Within r2SCAN+rVV10, the band of the antisymmetric C-H stretch of CH3 bonded to Ru (2 modes per cell) at the reacting site after the step InMe3 → InMe2* + Me* on ruthenium(0001) carrying a quarter monolayer of oxygen in hcp hollows, (2×2) (1.0 nm² cell) (remark: such values missed their lab check in r2SCAN+rVV10; the product may have lower forms) is found to have a mean harmonic wavenumber weighted by IR intensity of 3045 cm^-1, an anharmonic vibrational frequency in the Morse approximation of 2912 cm^-1 and a harmonic frequency with H replaced by D of 2252 cm^-1.
Within DFT (PBEsol), the band of the skeletal bend at C bonded to C and three F (mixed with the antisymmetric C-F stretch of CF bonded to C and two F; skeletal bend at C bonded to C and two O; the 2nd highest in wavenumber of 4 such; one mode per cell) at the reacting site after the step OH* + CF3COOH → O2CCF3* + H2O on (-111) facet of monoclinic HfO2 hydroxylated to 2.3 terminal and 2.3 bridging OH sites per nm² (1.3 nm² cell) (remark: such values missed their lab check in r2SCAN+rVV10; the product may have lower forms) is found to have a harmonic vibrational frequency of 598 cm^-1.
The band of the bend of CH bonded to two C and Rh (mixed with the C-C stretch of CH bonded to two C and Rh; the highest in wavenumber of 6 such; 2 modes per cell) at the reacting site after the step RuCp2 → Ru(C5H5)* + C5H5* on bare Rh(111) (1.0 nm² cell) was studied in rev-vdW-DF2 (remark: such values missed their lab check in r2SCAN+rVV10; the product may have lower forms), where its mean harmonic wavenumber weighted by IR intensity equals 1337 cm^-1.
Within DFT (PBEsol), the band of the N-H stretch of weakly hydrogen-bonded NH bonded to Hf and two Si (one mode per cell) at the reacting site after the step N-H* + Hf(NMe2)4 → N-Hf(NMe2)3* + HNMe2 on a-Si3N4 with 4.3 NH2 sites/nm² and 4.3 NH sites/nm² (1.2 nm² cell) (remark: such values missed their lab check in r2SCAN+rVV10; one small patch, and a learned potential made the glass; the product may have lower forms) is found to have a harmonic vibrational frequency of 3116 cm^-1.
Within DFT (PBEsol), the band of the rock of CH3 bonded to Si (the higher in wavenumber of 2 such; 4 modes per cell) at the reacting site after the step O-H* + SiMe3(NC4H8) → O-SiMe2(NC4H8)* + CH4 on α-cristobalite SiO2(101) slab bearing 4.9 single silanols (≡Si-OH) per square nanometer of surface (1.6 nm² cell) (remark: such values missed their lab check in r2SCAN+rVV10; the product may have lower forms) is found to have a mean harmonic wavenumber weighted by IR intensity of 821 cm^-1.
The band of the symmetric W-O stretch of O bonded to Ga and W (mixed with the Ga-O stretch of O bonded to Ga and W; one mode per cell) at the reacting site after the step O-H* + O-WF5* → (O)2WF4* + HF (earlier: WF6 binds at O-H and loses F as HF) on amorphous InGaZnO4 with 6.9 OH per nm² (1.2 nm² cell) was studied in r2SCAN+rVV10 (remark: such values missed their lab check in r2SCAN+rVV10; one small patch, and a learned potential made the glass; the product may have lower forms), where its harmonic vibrational frequency equals 909 cm^-1 and its harmonic frequency with H replaced by D equals 913 cm^-1.
Within HSE06 hybrid DFT, C_S in tungstenite (tungsten disulphide) [P63/mmc, hexagonal] (2H polytype, at the measured lattice, charge -2, C3v symmetry, local vibrational mode: the highest of 3, 2-fold degenerate) is found to have a harmonic frequency of 650 cm^-1.
The Mg_Si-Ti_Si complex in 4H-silicon carbide (4H polytype, charge -2, C1 symmetry, local vibrational mode: the 2nd highest of 5, mostly of atoms other than the defect's Mg, in a phonon gap) was studied in r2SCAN meta-GGA (remark: its lab check passed, but had no case like this), where its harmonic frequency equals 706 cm^-1.